Simulation summary

ωB97M-V/SMD//B3LYP-D4 with 12 explicit outer waters plus a DLPNO-CCSD(T) correction found without them predicts that the reaction [Zn(H₂O)₆]²⁺ + C₂H₄NO₂⁻ ⇌ [Zn(C₂H₄NO₂)(H₂O)₄]⁺ + 2 H₂O in aqueous solution (ligand, in any protonation state: acetohydroxamate) (remark: the same calculation in ωB97M-V/SMD missed its lab check; the method's mean absolute error on like measurements is 2.3 log units) has a common logarithm of the equilibrium binding constant at 25 °C of 8.3.

r2SCAN+rVV10//rev-vdW-DF2 predicts that the reaction C6H6* → cyclo[CCHCHCHCHCH]* + H* on Ru/Si-terminated CsCl-type RuSi(110) (remark: not checked against measurements) has a ΔE_rxn (species adsorbed separately) of 0.30 eV.

GGA-PBEsol gives 4-atom Al nanocluster on adsorbate-free beta-Mo₂N(001) (unreacted with the surface) (remark: the same calculation in r2SCAN+rVV10 missed its lab check) an energy of the heaped or upright form less the flat-lying form of 1.37 eV.

PBE0-D3(BJ)/SMD//B3LYP-D4 with 12 explicit outer waters predicts that [Sn(OH)₆]²⁻ + C₂H₄O₂ ⇌ [Sn(C₂H₃O₂)(OH)₅]²⁻ + H₂O in water (ligand, in any protonation state: acetate) (remark: not checked against measurements, and ωB97M-V/SMD's mean absolute error on binding constants is 1.8 log units) has a logarithm of the equilibrium constant (log_10 K) at 25 °C of 5.1.

rev-vdW-DF2 on r2SCAN+rVV10 geometries predicts that the reaction Si-O + H2 → Si-H + H-O of one molecule with one Si-O bond in amorphous SiOCN with 11% H (modelled as Si40O40N18C10H14) (lowest found in a search over such bonds) (remark: the same calculation in r2SCAN+rVV10 missed its lab check on reaction energies; the glass is a bond-switching model) has a ΔE_rxn (vs. free molecule + empty glass, negative = favourable) of 0.19 eV.

a collision-limit estimate on r2SCAN-D4//PBE0-D3(BJ) gives the gas-phase reaction [LaPh3]2 → 2 LaPh3 (remark: not checked against measurements) a maximum possible log10 k∞ at 200 °C, k∞ in s⁻¹ of -4.7, a maximum possible log10 k∞ at 300 °C, k∞ in s⁻¹ of 0.1 and a maximum possible log10 k∞ at 400 °C, k∞ in s⁻¹ of 3.4.

r2SCAN+rVV10 on rescaled rev-vdW-DF2 geometries gives Nb in place of one Si atom 3.1 Å below the Si-terminated C54-TiSi2(111) surface (axes a < b < c) (remark: the same calculation in rev-vdW-DF2 missed its lab check on pure metals; the clean surface is partly reconstructed) a Nb-for-Si substitution energy vs. solid niobium and silicon of 0.82 eV and an energy of segregation from the corresponding site 4.4 Å deep to this site (negative if favorable) of -0.62 eV.

HISS gives O_i defect in amorphous In-Ga-Zn oxide, cation ratio In:Ga:Zn = 4:2:3 (where, in charge state 0, a peroxide bond joins an O lying 1.91 Å from Zn and 2.18 Å from In to an O lying 2.22, 2.28 and 2.31 Å from three In atoms) (remark: a learned potential made the glass; not checked against measurements, and a related check on crystals missed; one site in one model) a (0/−2) level's depth below the conduction band minimum of 1.51 eV and a (0/−2) level relative to the valence band maximum of 1.53 eV.

LC-ωPBE-D3(BJ)/SMD//B3LYP-D4 gives Si–Si scission by HF₂⁻(aq) at Si(OH)₂-Si in a Si(100) cluster model (edge site, H-terminated Si10 cage) (3 additional explicit water molecules, 1 M etchant, associative mechanism) (remark: this method missed its lab check) a free energy of the pre-reaction complex with respect to the isolated reactants at 25 °C of 9.7 kJ mol⁻¹, a first transition-state free energy with respect to infinitely separated reactants (silicon–fluorine bond formation and hydrogen transfer, 25 °C) of 59.8 kJ mol⁻¹, a Gibbs free energy at 25 °C of adduct intermediate Int1 referenced to the infinitely separated reactants of 44.5 kJ mol⁻¹, a ΔG(separated reactants → TS2) for Si–Si bond cleavage at 25 °C of 57.3 kJ mol⁻¹, a second-intermediate free energy referenced to the free reactants (bond broken, entering group bonded to the centre, 25 °C) of 48.8 kJ mol⁻¹ and a relative free energy of TS3 (3 H transfers, 25 °C, isolated reactants = 0) of 52.6 kJ mol⁻¹.

HSE predicts that a phosphorus dopant on an antimony site in rhombohedral Sb₂Te₃ has a nearest-neighbour P–Te distance, charge state 0 of 2.55 Å and an off-centre displacement of the P atom at charge 0 of 0.40 Å.

GGA-PBEsol predicts that a niobium dopant on a magnesium site in rock-salt MgO (q = +3) has a nearest-neighbor Nb–O distance (6 O atoms) of 2.00 Å and a Nb–O bond-stretching force constant (6 nearest O neighbours) of 7.6 eV/Å².

rev-vdW-DF2 predicts that subsurface interstitial O under the Al/Co-terminated CoAl(110) surface (1.5 O atoms/nm², most stable site 2.15 to 4.3 Å deep) has an O local vibrational mode (LVM) frequency, lowest of three, host frozen of 288 cm⁻¹, a vibrational wavenumber of O in the frozen host (intermediate mode of three) of 329 cm⁻¹ and a highest of the three O normal-mode frequencies in a rigid host of 725 cm⁻¹.

PBE0-D3(BJ)//ωB97X-D3(BJ) predicts that SnO(g) + e⁻ → Sn(g) + O⁻(g) (remark: not checked against measurements; an atom's spin-orbit lowering may be too small) has a thermochemical threshold Eth(0 K) of 3.77 eV.

vdW-DF2 predicts that AlCl₃ adsorbed on clean tetragonal W₂N(001) (β-Mo₂N type) (coverage 0.68 per nm², reacted: split into AlCl2 (on W) and Cl (on W), 1 Al-Cl bond opened) (remark: the same calculation in r2SCAN+rVV10 missed its lab check; counts from the monomer, though the vapour can be largely dimers; the surface is metastable, as it has a lower form; other products may be lower) has an adsorption energy with surface reaction, referenced to the gas-phase molecule (exothermic negative) of -2.66 eV.

GGA-PBEsol gives NiAs-type RhTe (r²SCAN geometry) an a-axis ρ₀λ figure of merit in the constant-mean-free-path approximation of 11.6 ×10⁻¹⁶ Ω m², a c-axis ρ₀λ figure of merit in the constant-mean-free-path approximation of 7.74 ×10⁻¹⁶ Ω m² and a resistivity × mean free path (constant MFP, based on direction-averaged conductivity) of 9.94 ×10⁻¹⁶ Ω m².

HSE06 on r2SCAN geometries predicts that a Ga atom (neighbours O at 1.78, 1.80 and 1.86 Å; nearest metal Zn at 3.01 Å; 1.8 Å from the defect) at an O vacancy (charge +1; the missing O was bonded to 2 Ga and 1 Zn; nearest metals Ga at 1.8 Å, Ga at 1.9 Å, Zn at 2.1 Å, Ga at 3.2 Å and In at 3.5 Å) in amorphous oxide with a metal composition of In:Ga:Zn = 10:1:1 (remark: a learned potential made the glass; it may ionize in a larger cell; this form is never the stable one in HSE06) has a s contribution to the local spin moment in the PAW sphere of 0.033 electrons, a p component of the local spin magnetization in the PAW sphere of 0.051 electrons and a local d spin magnetization in the PAW sphere of 0.012 electrons.